DFT results

layered hexagonal GaN alloyed with La (33.3% of the cation sublattice), flat layers imposed, εxx = εyy = +1% referred to the wurtzite phase's (0001) plane, one SQS realization, Ga₃₂La₁₆N₄₈ by HSE06 on r2SCAN+rVV10 geometries (remark: this method missed its lab check) → theoretical band gap Eg (counting any defect levels) 1.85 eV
m-HfO₂ (P21/c), epitaxially strained to the (011) plane of the polar phase at -2% biaxial strain, in its own lowest-energy orientation by HSE06 on r2SCAN+rVV10 geometries (remark: not checked against measurements) → theoretical band gap Eg 5.94 eV
polar orthorhombic (Pca21) ZrO2, clamped to the polar phase's (001) plane at -2% biaxial strain, in its own lowest orientation by HSE06 on r2SCAN+rVV10 geometries (remark: not checked against measurements) → theoretical band gap Eg 5.41 eV
Ge-substituted Pbca Hf₀.₅Zr₀.₅O₂ (antipolar orthorhombic), Ge/(all cations) = 6.25%, on a (111) polar-phase template at -1% epitaxial strain, in its own energetically favored orientation, one Hf₁₅Zr₁₅Ge₂O₆₄ quasirandom configuration by r²SCAN (remark: not checked against measurements) → theoretical band gap Eg (counting any defect levels) 4.00 eV
polar orthorhombic (Pca21) Hf0.5Zr0.5O2 with uncompensated vacancies on 1.56% of the O sites, (001) film at -2% biaxial strain, one quasi-random Hf16Zr16O63 cell by GGA-PBEsol (remark: not checked against measurements) → theoretical band gap Eg (counting any defect levels) 1.48 eV
polar orthorhombic (Pca21) Hf₀.₅Zr₀.₅O₂ with Sb on 18.8% of the cation sites and compensating vacancies on 4.69% of the O sites, 0 GPa, Hf₁₃Zr₁₃Sb₆O₆₁ quasirandom supercell, single configuration by HSE06 (remark: not checked against measurements) → theoretical band gap Eg (counting any defect levels) 3.54 eV
Y-substituted wurtzite Al₀.₇₅Sc₀.₂₅N (8.33% cation-site substitution), (0001) epitaxial film, +3% biaxial strain, alloy modeled by one Al₃₂Sc₁₂Y₄N₄₈ SQS, polarization reversal of 48 formula units along the lowest path found without constraints by HSE06 on r2SCAN+rVV10 geometries → theoretical band gap Eg (at the transition state) 3.50 eV
rutile-phase TiO₂ containing 2 V in place of Ti and 2 N in place of O per 8 formula units, lowest-energy configuration found, zero stress, space group P1 by DD-PBE0 on r2SCAN+rVV10 geometries (remark: not checked against measurements) → theoretical band gap Eg 2.38 eV
polar orthorhombic (Pca21) HfO2 with Yb on 12.5% of the cation sites and compensating vacancies on 3.12% of the O sites, stress-free, one quasi-random Hf28Yb4O62 cell by HSE06 on r2SCAN+rVV10 geometries (remark: not checked against measurements; 4f levels left out) → theoretical band gap Eg (counting any defect levels) 5.42 eV
tetragonal (P42/nmc) ZrO2 with Sc on 6.25% of the cation sites and Ta on 6.25% of the cation sites, stress-free, one quasi-random Zr28Sc2Ta2O64 cell by HSE06 on r2SCAN+rVV10 geometries (remark: not checked against measurements) → theoretical band gap Eg (counting any defect levels) 5.53 eV
B-substituted wurtzite Al₀.₆₇Sc₀.₃₃N (16.7% cation-site substitution), (0001) film, in-plane biaxial strain -3%, a single quasi-random Al₂₄Sc₁₆B₈N₄₈ configuration by LDA (remark: the same calculation in HSE06 missed its lab check) → theoretical band gap Eg (counting any defect levels) 2.23 eV
rock-salt AlN with 6.25% Hf substitution and 2.08% compensating cation vacancies (both per cation site), 0 GPa, Al₄₄Hf₃N₄₈ quasirandom supercell, single configuration by HSE06 on r2SCAN+rVV10 geometries (remark: this method missed its lab check) → theoretical band gap Eg (counting any defect levels) 3.69 eV
monoclinic (P21/c) HfO2 with Lu on 6.25% of the cation sites and compensating vacancies on 1.56% of the O sites, stress-free, one quasi-random Hf30Lu2O63 cell by r²SCAN (remark: not checked against measurements) → theoretical band gap Eg (counting any defect levels) 4.09 eV
wurtzite AlN with Zn on 4.17% of the cation sites and Zr on 4.17% of the cation sites, stress-free, one quasi-random Al44Zn2Zr2N48 cell by HSE06 on r2SCAN+rVV10 geometries (remark: this method missed its lab check) → theoretical band gap Eg (counting any defect levels) 4.84 eV
Pca21-phase HfO₂ with Si on 6.25% of cation sites, the Si dopants taking adjacent cation planes normal to the polar phase's c axis in succession, tetragonal-phase-mediated homogeneous ferroelectric switching, Hf₃₀Si₂O₆₄ supercell, zero external stress by HSE06 on r2SCAN+rVV10 geometries (remark: the tetragonal structure is distorted) → theoretical band gap Eg (at the transition state) 6.16 eV
Gd-doped monoclinic Hf₀.₅Zr₀.₅O₂ (P21/c) with Gd on 12.5% of cation sites and charge-compensating vacancies on 3.12% of O sites, on a (001) polar-phase template at +2% epitaxial strain, in its own energetically favored orientation, one Hf₁₄Zr₁₄Gd₄O₆₂ quasirandom configuration by HSE06 on r2SCAN+rVV10 geometries (remark: not checked against measurements; 4f levels left out) → theoretical band gap Eg (counting any defect levels) 5.19 eV